DFT results

At the PBEsol ΔSCF on r²SCAN+rVV10 geometries level, an F atom (in F5W; bonded to W; accepting an H bond from N, accepting an H bond from O; one of 4 alike) of reacted WF6 (split into F5H2NW (with NH2 from the slab, on Hf and O) and F (on Hf)) on amino-functionalized (001) facet of monoclinic-phase HfO2, carrying 3.8 NH2 bridges and 3.8 OH bridges per nm² (areal coverage of 0.95 per square nanometer) (remark: its lab check passed, but had no case like this; the surface is metastable, as it has a lower form; other products may be lower) shows an E_B(F 1s) (adsorbate-free surface E_vac = 0, calibrated to one experimental line) of 689.74 eV.

According to HSE06 ΔSCF on r²SCAN+rVV10 geometries, a surface F atom (bonded to Al; level with the adsorbate-free surface's top heavy atom; one of 3 alike) beside intact adsorbed ZrCl4 on AlN(0001) with a 3:4 ratio of adsorbed F to top-layer Al (areal coverage of 1.00 per square nanometer) (remark: its lab check passed, but had no case like this; the slab has an unscreened polarization field; the slab's own field lowers the top's lines by roughly 0.55 eV against the substrate's; a bond of the surface opens) has an E_B(F 1s) (adsorbate-free surface E_vac = 0, calibrated to one experimental line) of 690.11 eV.

According to PBEsol ΔSCF on r²SCAN+rVV10 geometries, an F atom (bonded to Ga of the surface; F-surface Ga 1.77 Å) of reacted NF3 (split into FN (on As and Ga) and 2 × F (on Ga)) on clean GaAs(110) surface (areal coverage of 0.74 per square nanometer) (remark: its lab check passed, but had no case like this; other products may be lower) has an E_B(F 1s) (adsorbate-free surface E_vac = 0, calibrated to one experimental line) of 688.10 eV.

At the r²SCAN ΔSCF on r²SCAN+rVV10 geometries level, an F atom (bonded to 2 Cu of the surface; one of 2 alike) of reacted XeF2 (split into Xe (on Cu) and 2 × F (on Cu)) on bare Cu(100) (coverage 0.99 per nm²) (remark: its lab check passed, but had no case like this; other products may be lower) shows a F 1s BE (vs. E_F, one-point calibration to experiment) of 682.85 eV.